Computed values

r2SCAN+rVV10 run on CaY4Sb5 (space group Immm, orthorhombic) finished: stiffness coefficient c44 = 19.1 GPa, stiffness coefficient c55 = 61.3 GPa, stiffness coefficient c66 = 19.1 GPa
r2SCAN+rVV10 run on Ba5LaS6 (space group C2/m, monoclinic) finished: stiffness coefficient c11 = 88.9 GPa, stiffness coefficient c12 = 28.7 GPa, stiffness coefficient c13 = 38.7 GPa, stiffness coefficient c22 = 89.1 GPa, stiffness coefficient c23 = 38.6 GPa, stiffness coefficient c33 = 78.5 GPa
r2SCAN run on Sc3ZrC2S2 (space group P3m1, trigonal) finished: stiffness coefficient c11 = 282 GPa, stiffness coefficient c12 = 74.6 GPa, stiffness coefficient c13 = 71.1 GPa, stiffness coefficient c33 = 288 GPa, stiffness coefficient c44 = 103 GPa, stiffness coefficient c14 = -3.2 GPa
r2SCAN run on Zr2AuGe2 (space group P4/mbm, tetragonal) finished: stiffness coefficient c11 = 178 GPa, stiffness coefficient c12 = 123 GPa, stiffness coefficient c13 = 109 GPa, stiffness coefficient c33 = 199 GPa, stiffness coefficient c44 = 100 GPa, stiffness coefficient c66 = 66.8 GPa
r2SCAN run on C36 Laves phase HfZn2 finished: stiffness coefficient c11 = 225 GPa, stiffness coefficient c12 = 73.4 GPa, stiffness coefficient c13 = 69.6 GPa, stiffness coefficient c33 = 228 GPa, stiffness coefficient c44 = 74.0 GPa
r2SCAN run on monoclinic Eu2Mo3O12 finished: stiffness coefficient c46 = -0.4 GPa
r2SCAN+rVV10 run on 2H-NbTe2 (space group P6_3/mmc, hexagonal) finished: stiffness coefficient c11 = 105 GPa, stiffness coefficient c12 = 33.8 GPa, stiffness coefficient c13 = 13.0 GPa, stiffness coefficient c33 = 31.0 GPa, stiffness coefficient c44 = 13.3 GPa
r2SCAN run on KTaSiS5 (space group P-1) finished: stiffness coefficient c24 = -6.2 GPa, stiffness coefficient c25 = 1.3 GPa, stiffness coefficient c26 = -2.6 GPa, stiffness coefficient c34 = -17.3 GPa, stiffness coefficient c35 = 0.2 GPa, stiffness coefficient c36 = 0.2 GPa
r2SCAN run on YCu2GaSi (space group I4mm, tetragonal) finished: stiffness coefficient c11 = 205 GPa, stiffness coefficient c12 = 48.8 GPa, stiffness coefficient c13 = 85.5 GPa, stiffness coefficient c33 = 175 GPa, stiffness coefficient c44 = 67.7 GPa, stiffness coefficient c66 = 55.5 GPa
r2SCAN run on Gd2RuO6 (space group C2/c) finished: stiffness coefficient c44 = 49.9 GPa, stiffness coefficient c55 = 58.1 GPa, stiffness coefficient c66 = 34.6 GPa, stiffness coefficient c15 = 7.6 GPa, stiffness coefficient c25 = 5.6 GPa, stiffness coefficient c35 = 15.1 GPa
r2SCAN run on La2Cu3Zn4Al (space group P-4m2) finished: stiffness coefficient c11 = 108 GPa, stiffness coefficient c12 = 58.4 GPa, stiffness coefficient c13 = 77.2 GPa, stiffness coefficient c33 = 96.4 GPa, stiffness coefficient c44 = 35.1 GPa, stiffness coefficient c66 = 0.4 GPa
r2SCAN+U run on CoSnF6 (space group R-3) finished: stiffness coefficient c11 = 51.2 GPa, stiffness coefficient c12 = -9.2 GPa, stiffness coefficient c13 = 25.0 GPa, stiffness coefficient c33 = 78.5 GPa, stiffness coefficient c44 = 44.6 GPa, stiffness coefficient c14 = -21.0 GPa
r2SCAN run on K4ZnW3O12 (space group P-1, triclinic) finished: stiffness coefficient c11 = 52.7 GPa, stiffness coefficient c12 = 17.5 GPa, stiffness coefficient c13 = 17.5 GPa, stiffness coefficient c22 = 55.9 GPa, stiffness coefficient c23 = 24.5 GPa, stiffness coefficient c33 = 58.3 GPa
r2SCAN run on Zr5CoPb3 (space group P6_3/mcm, hexagonal) finished: stiffness coefficient c11 = 186 GPa, stiffness coefficient c12 = 81.8 GPa, stiffness coefficient c13 = 56.8 GPa, stiffness coefficient c33 = 190 GPa, stiffness coefficient c44 = 58.2 GPa
r2SCAN run on PrPtF7 (space group P21/c) finished: stiffness coefficient c46 = -20.6 GPa
r2SCAN run on Sr4Ga3Sn (space group Pmm2, orthorhombic) finished: stiffness coefficient c44 = 20.6 GPa, stiffness coefficient c55 = 21.8 GPa, stiffness coefficient c66 = 30.8 GPa
r2SCAN+rVV10 run on LiI (space group P6_3mc, hexagonal) finished: stiffness coefficient c11 = 24.4 GPa, stiffness coefficient c12 = 14.1 GPa, stiffness coefficient c13 = 12.4 GPa, stiffness coefficient c33 = 27.1 GPa, stiffness coefficient c44 = 4.8 GPa
r2SCAN run on ZrCrCo (space group Amm2, orthorhombic) finished: stiffness coefficient c11 = 234 GPa, stiffness coefficient c12 = 100 GPa, stiffness coefficient c13 = 71.8 GPa, stiffness coefficient c22 = 176 GPa, stiffness coefficient c23 = 65.1 GPa, stiffness coefficient c33 = 142 GPa
r2SCAN run on La2Ag2Zn3 (space group C2/m) finished: stiffness coefficient c46 = -6.0 GPa
r2SCAN run on Pd4Al (space group P2_13, cubic) finished: stiffness coefficient c11 = 221 GPa, stiffness coefficient c12 = 154 GPa, stiffness coefficient c44 = 54.5 GPa
r2SCAN+rVV10 run on GeSbF5 (space group P1, triclinic) finished: stiffness coefficient c44 = 9.1 GPa, stiffness coefficient c55 = 12.4 GPa, stiffness coefficient c66 = 13.3 GPa, stiffness coefficient c14 = -0.2 GPa, stiffness coefficient c15 = -1.0 GPa, stiffness coefficient c16 = -0.3 GPa
r2SCAN run on Sm3AuO6 (space group P-1, triclinic) finished: stiffness coefficient c45 = 6.0 GPa, stiffness coefficient c46 = -6.4 GPa, stiffness coefficient c56 = -7.8 GPa
r2SCAN run on BaAg2CuF6 (space group P2_1/c, monoclinic) finished: stiffness coefficient c11 = 85.8 GPa, stiffness coefficient c12 = 62.5 GPa, stiffness coefficient c13 = 45.9 GPa, stiffness coefficient c22 = 95.2 GPa, stiffness coefficient c23 = 42.2 GPa, stiffness coefficient c33 = 60.6 GPa
r2SCAN run on Sc3IrZn3Ge2 (space group P-62m, hexagonal) finished: stiffness coefficient c11 = 171 GPa, stiffness coefficient c12 = 57.7 GPa, stiffness coefficient c13 = 88.0 GPa, stiffness coefficient c33 = 165 GPa, stiffness coefficient c44 = 72.1 GPa